Computed values

We ran HSE06 ΔSCF on r²SCAN+rVV10 geometries on a Cl atom (bonded to Si; accepting 2 H bonds from O; one of 2 alike) of intact adsorbed Si2Cl6 on hydroxylated α-Al₂O₃(0001) surface with 15.3 bridging OH groups per nm² (at a coverage of 0.73/nm²) (remark: not checked against measurements; partly dissociated, with a bond stretched by over 18%; a bond of the surface opens) and found that its core-level Cl 2p3/2 binding-energy shift (relative to Cl bonded to Si in gaseous Si2Cl6) is -4.34 eV.

We ran r²SCAN ΔSCF on r²SCAN+rVV10 geometries on a Cl atom (bonded to Si; one of 3 alike) of intact adsorbed SiCl4 on Ru(0001) surface with a 1/4 ML p(2×2) oxygen adlayer in hcp hollow sites (at a coverage of 0.99/nm²) (remark: not checked against measurements; at best metastable, as a reacted form is lower) and found that its core-level Cl 2p3/2 binding-energy shift (relative to Cl bonded to Si in gaseous SiCl4, after adding the adsorbate-free surface's work function) is -1.05 eV, its initial-state part of the Cl 2p3/2 shift (relative to Cl bonded to Si in gaseous SiCl4, after adding the adsorbate-free surface's work function) is 0.69 eV and its final-state (screening) part of the Cl 2p3/2 shift (relative to Cl bonded to Si in gaseous SiCl4, after adding the adsorbate-free surface's work function) is -1.74 eV.

We ran r²SCAN ΔSCF on r²SCAN+rVV10 geometries on a Cl atom (in CH3AlCl; bonded to Al) of reacted AlMe2Cl (split into CH3AlCl (on O) and CH3 (on Si)) on amorphous SiO2 with 4.1 F per nm² (coverage 0.69 per nm²) (remark: not checked against measurements; one small patch, and a learned potential made the glass; the surface is metastable, as it has a lower form; other products may be lower) and found that its core-level Cl 2p3/2 binding-energy shift (relative to Cl bonded to Al in gaseous AlMe2Cl) is -0.48 eV, its initial-state part of the Cl 2p3/2 shift (relative to Cl bonded to Al in gaseous AlMe2Cl) is 0.26 eV and its final-state (screening) part of the Cl 2p3/2 shift (relative to Cl bonded to Al in gaseous AlMe2Cl) is -0.74 eV.

When a Cl atom (bonded to S, and to Ru of the surface) of intact adsorbed SOCl2 on bare RuAl(110) (coverage 1.00 per nm²) is calculated with RPBE ΔSCF on r²SCAN+rVV10 geometries (remark: not checked against measurements; partly dissociated, with a bond stretched by over 18%; at best metastable, as a reacted form is lower), the core-level Cl 2p3/2 binding-energy shift (relative to Cl bonded to S in gaseous SOCl2, after adding the adsorbate-free surface's work function) is -3.67 eV.

When a Cl atom (in CH3AlCl; bonded to Al) of reacted AlMe2Cl (split into CH3AlCl (on Ir and O) and CH3 (on O)) on Ir(111)-(2×2)-O (θ = 1/4, fcc sites) (at a coverage of 0.98/nm²) is calculated with PBEsol ΔSCF on r²SCAN+rVV10 geometries (remark: not checked against measurements; other products may be lower), the core-level Cl 2p3/2 binding-energy shift (relative to Cl bonded to Al in gaseous AlMe2Cl, after adding the adsorbate-free surface's work function) is -1.17 eV.

When a Cl atom (bonded to In, and to Al of the surface; one of 2 alike) of intact adsorbed InCl3 on bare NiAl(110) (coverage 1.08 per nm²) is calculated with r²SCAN ΔSCF on r²SCAN+rVV10 geometries (remark: not checked against measurements), the core-level Cl 2p3/2 binding-energy shift (relative to Cl bonded to In in gaseous InCl3, after adding the adsorbate-free surface's work function) is -2.81 eV, the initial-state part of the Cl 2p3/2 shift (relative to Cl bonded to In in gaseous InCl3, after adding the adsorbate-free surface's work function) is -0.30 eV and the final-state (screening) part of the Cl 2p3/2 shift (relative to Cl bonded to In in gaseous InCl3, after adding the adsorbate-free surface's work function) is -2.51 eV.

We ran HSE06 ΔSCF on r²SCAN+rVV10 geometries on a Cl atom (in Cl3Hf; bonded to Hf, and to Hf of the surface; Cl-Hf 2.50 Å, Cl-surface Hf 2.69 Å) of the adsorbed product of the step O-H* + HfCl4 → O-HfCl3* + HCl on surface-hydroxylated m-HfO₂(-111) (2.3 OH_t and 2.3 OH_br per nm²) (at a coverage of 0.76/nm²) (remark: not checked against measurements; the product may have lower forms) and found that its core-level Cl 2p3/2 binding-energy shift (relative to Cl bonded to Hf in gaseous HfCl4) is -2.19 eV.

We ran RPBE ΔSCF on r²SCAN+rVV10 geometries on a Cl atom (bonded to Si of the surface) of reacted SiH3Cl (split into SiH3 (on Ni and Si) and Cl (on Si)) on bare NiSi(010), in the setting Pnma, whose b is the shortest axis (coverage 0.89 per nm²) (remark: not checked against measurements; the thin slab distorts; the surface is metastable, as it has a lower form; other products may be lower) and found that its core-level Cl 2p3/2 binding-energy shift (relative to Cl bonded to Si in gaseous SiH3Cl, after adding the adsorbate-free surface's work function) is -2.93 eV.

We ran r²SCAN ΔSCF on r²SCAN+rVV10 geometries on a Cl atom (bonded to Si of the surface; 1.6 Å above the adsorbate-free surface's top heavy atom) of reacted InCl3 (split into In (on Si) and 3 × Cl (on Si)) on p(2×2) asymmetric-dimer reconstruction of clean Si(100) (at a coverage of 0.85/nm²) (remark: not checked against measurements; other products may be lower) and found that its core-level Cl 2p3/2 binding-energy shift (relative to Cl bonded to In in gaseous InCl3) is -2.19 eV, its initial-state part of the Cl 2p3/2 shift (relative to Cl bonded to In in gaseous InCl3) is -0.39 eV and its final-state (screening) part of the Cl 2p3/2 shift (relative to Cl bonded to In in gaseous InCl3) is -1.80 eV.

We ran PBEsol ΔSCF on r²SCAN+rVV10 geometries on a Cl atom (in Cl4Ta; bonded to Ta, and to 2 Mo of the surface; one of 2 alike) of the adsorbed product of the step TaCl5 → TaCl4* + Cl* on bare (110)-oriented molybdenum surface (at a coverage of 0.89/nm²) (remark: not checked against measurements; the product may have lower forms) and found that its core-level Cl 2p3/2 binding-energy shift (relative to Cl bonded to Ta in gaseous TaCl5, the mean over its unlike such atoms, after adding the adsorbate-free surface's work function) is -1.96 eV.

When a Cl atom (in Cl2HSi; bonded to Si) of reacted SiHCl3 (split into Cl2HSi (on W) and Cl (on W)) on bare W(110) (coverage 0.88 per nm²) is calculated with r²SCAN ΔSCF on r²SCAN+rVV10 geometries (remark: not checked against measurements; other products may be lower), the core-level Cl 2p3/2 binding-energy shift (relative to Cl bonded to Si in gaseous SiHCl3, after adding the adsorbate-free surface's work function) is -2.68 eV, the initial-state part of the Cl 2p3/2 shift (relative to Cl bonded to Si in gaseous SiHCl3, after adding the adsorbate-free surface's work function) is -0.27 eV and the final-state (screening) part of the Cl 2p3/2 shift (relative to Cl bonded to Si in gaseous SiHCl3, after adding the adsorbate-free surface's work function) is -2.41 eV.